- CuMg2GaSe4 (I-42m): r²SCAN bulk modulus 58 GPa